First-principles data

1. CH3CO adsorbed on Rh(111) with an O precoverage of 11.9 nm⁻², simulation cell of 1.01 nm² in the surface plane: rev-vdW-DF2 net atoms-in-molecules (AIM) charge of the adsorbate 0.11 e, work-function difference between the surface with and without the adsorbate -0.61 eV, highest-frequency harmonic mode of the adsorbate 3054 cm^-1
2. (CH3)2NNH2 adsorbed on the MeCp-precovered Ru(0001) surface (1.9 MeCp/nm²), simulation cell of 1.59 nm² in the surface plane: rev-vdW-DF2 net atoms-in-molecules (AIM) charge of the adsorbate 0.10 e, work-function difference between the surface with and without the adsorbate -0.59 eV, highest-frequency harmonic mode of the adsorbate 3260 cm^-1
3. SiCl on Mo3Si(110) with Si termination and an N precoverage of 14.8 per nm², simulation cell of 1.35 nm² in the surface plane: rev-vdW-DF2 (remark: the surface itself rearranges; an adsorbed state may be short-lived; the layer has a lower arrangement that the search missed; may include a further rebuilding of the surface) net atoms-in-molecules (AIM) charge of the adsorbate -0.10 e, work-function difference between the surface with and without the adsorbate -0.34 eV, highest-frequency harmonic mode of the adsorbate 345 cm^-1
4. IrH(PF3)4 adsorbed on Ir(111) with an N precoverage of 3.7 nm⁻², simulation cell of 1.61 nm² in the surface plane: rev-vdW-DF2 (remark: an adsorbed state may be short-lived) net atoms-in-molecules (AIM) charge of the adsorbate -0.08 e, work-function difference between the surface with and without the adsorbate -0.30 eV, highest-frequency harmonic mode of the adsorbate 1849 cm^-1